DFT results

Crystal; Symmetry; Method; Remark; ΔE_mix vs. Cmmm V₅Zn and Cmmm Nb₅Zn [meV atom⁻¹]
ZnV₂Nb₃; Cmmm; OFR2; doubtful: it includes the strain energy of another functional's geometry; 33.36